Simulation summary

gas-phase dissociation n-C3F7 → C2F4 + CF3, parent molecule: heptafluoropropyl radical by r²SCAN-D4//ωB97X-D3(BJ) (remark: not checked against measurements) => bond dissociation energy at 0 K 1.79 eV
a-Ga-Zn-O (cation ratio Ga:Zn = 1:1), Zn atom (neighbours O at 1.96, 2.04 and 2.35 Å; H at 1.60 Å; nearest metal Ga at 2.64 Å; 1.6 Å from the defect) at an O vacancy holding one H (charge -1; as H on metal; the missing O was bonded to 1 Ga and 3 Zn; nearest metals Ga at 1.5 Å, Zn at 1.7 Å, Zn at 1.8 Å, Zn at 2.0 Å and Ga at 3.3 Å) by HSE06 on r²SCAN geometries (remark: such values missed their lab check; a learned potential made the glass; metals trap two of the electrons, and in HSE06 such forms are almost never as stable as charge +1) => zinc-67 quadrupolar coupling C_Q -28.5 MHz, asymmetry parameter η of the electric field gradient tensor 0.68
Mo(110)-(2×1)-O (θ = 1/2, 3-fold hollow sites), O atom (bonded to H and C; donating an H bond to O) of intact adsorbed CF3COOH, adsorbate coverage of 0.89 per nm² by PBEsol ΔSCF on r²SCAN+rVV10 geometries (remark: its lab check passed, but had no case like this; at best metastable, as a reacted form is lower) => O 1s core-level binding energy (CLBE, Fermi-level reference, aligned to one measured peak) 533.10 eV
cobalt disilicide, close-packed B-type step (triangular microfacet) on the (111) surface, C1 (fluorite) structure, non-reconstructed stepped (331) surface, whole Si-Co-Si sandwich outermost, one-layer steps between 7.6 Å terraces, energetically second most favourable edge in PBEsol halfway between the chemical potential limits, edge coordination down to 4 at Si, surplus of 1 Si per step period over crystal and terraces by DFT-PBEsol (remark: the same calculation in r2SCAN+rVV10 missed its lab check) => E_step per period (μ halfway between the pure-element limits) 1276 meV, step energy per unit length at chemical potentials midway between the pure-element limits 339.7 meV/Å, step formation energy per period in the Co-rich limit (μ_Co of pure Co) 1714 meV, step formation energy per period in the Si-rich limit (μ_Si of pure Si) 839 meV
gaseous Rh(SiH3)(CO)2, name: dicarbonyl(silyl)rhodium by ωB97M-V without VV10//ωB97X-D3(BJ) => magnitude of the dipole moment 2.31 D
AlN(10-10), with one F on each top Al and one H on each top N, after adsorbing 8.6 HF per nm², removal of one surface atom as NH3(g), 0.93 nm² surface cell by HSE06//r²SCAN+rVV10 (remark: not checked against measurements; a rebuilt layer, which a real surface needn't reach; an upper bound) => E_removal (easiest site found, any ligands from the surface) 1.54 eV
monolayer MoS2 on a polar monolayer of CuInP2S6, 2×2 on 1×1 cells, the polar layer strained to fit, the polar layer's dipole away from MoS2, which lies on its side without the Cu by r²SCAN+rVV10 (remark: not checked against measurements) => VBO (MoS₂ − polar layer) 0.581 eV, valence-band maximum (VBM) energy of MoS₂ aligned to the vacuum beneath the polar layer -5.586 eV, CBO (MoS₂ CBM minus polar-layer CBM) 0.675 eV, MoS₂ CB edge vs. vacuum below the polar layer -3.854 eV
gas-phase reaction HF + Si(NH2)3 → H + SiF(NH2)3, second reactant: a molecular model of a K centre, which is a threefold Si with an unpaired electron; surface modeled: silicon nitride by ωB97M-V//ωB97X-D3(BJ) (remark: not checked against measurements) => 298 K activation enthalpy for the doublet channel measured from the separated-reactant asymptote 29.7 kJ mol⁻¹
gas-phase ion-pair formation e⁻ + WO2Me → W(O)Me⁺ + O⁻ + e⁻ by r²SCAN-D4//ωB97X-D3(BJ) (remark: not checked against measurements) => thermochemical threshold Eth(0 K) 13.65 eV
monoclinic ordered In₀.₁₂₅Al₀.₈₇₅N (Cm, monoclinic), Ga_In defect, alloy with an ordered atomic arrangement by DD-RSH-CAM => only stable charge state q 0.00 e
amorphous Ga₂O₃ (a-Ga₂O₃), O atom (bonded to 3 Ga; 3.59 Å from the defect) at an O vacancy holding two H (charge +2; as one H on metal and a hydroxyl; the missing O was bonded to 3 Ga; nearest metals Ga at 1.8 Å, Ga at 1.9 Å, Ga at 2.2 Å, Ga at 2.8 Å and Ga at 2.9 Å) by LAK on r²SCAN geometries (remark: such values missed their lab check; a learned potential made the glass) => ¹⁷O QCC (C_Q) -3.09 MHz
rock-salt magnesium monoxide, V_Mg-Hᵢ associate, most stable configuration of each charge state by DD-r²SCAN (remark: not checked against measurements) => trap level Et − Ev (0/-) 1.85 eV, linear pressure coefficient of ε(0/-1) − E_VBM 2 meV/GPa, pressure coefficient of the (0/-1) transition level relative to the conduction band, as depth below the CBM 63 meV/GPa
amorphous oxide with a metal composition of In:Ga:Zn = 1:3:2, O atom (bonded to 1 In, 1 Ga and 2 Zn; 3.53 Å from the defect) at interstitial H (charge +1; as a hydroxyl; nearest metals Ga at 2.4 Å, Zn at 2.5 Å, Zn at 2.8 Å, Zn at 2.9 Å and Zn at 2.9 Å) by HSE06 on r²SCAN geometries (remark: such values missed their lab check; a learned potential made the glass) => ¹⁷O QCC (C_Q) 2.20 MHz
α-SiO₂(0001) (quartz) with 9.7 geminal Si–OH groups per nm², C atom (in C12H33N4Zr; bonded to 2 H, N and C; C-N 1.45 Å, C-C 1.53 Å; one of 3 alike) of reacted Zr(NEtMe)4 (turned into C12H33N4Zr (with H from the slab, on O)), adsorbate coverage of 0.70 per nm² by r²SCAN on r²SCAN+rVV10 geometries (remark: other products may be lower) => Bader atomic charge q(C) in the electronic ground state 0.40 e, atoms-in-molecules (AIM) charge on C with the core vacancy present and its charge counted -0.71 e, number of electrons gained by the adsorbate on core-hole formation from Bader analysis, which overestimates the charge transfer 0.08, range (max − min) of C 1s shifts over like atoms in the initial-state approximation 0.12 eV
2H-MoSe2 (P63/mmc), B on Mo's site by r²SCAN+rVV10 with HSE06 band edges (remark: a charge may not be stable; this method missed its lab check) => maximum stable charge state, q_max 1 e, minimum stable charge q_min -2 e
N interstitial at the (211) twin boundary of C11b-type WSi₂, most favorable segregation site, 1 solute per 0.85 nm² by DFT-r2SCAN => nearest Si neighbour distance from the N solute 1.75 angstrom, nearest W neighbour distance from the N solute 2.03 angstrom, Bader charge of the N solute -2.36 e, Voronoi volume of the N solute 9.3 Å³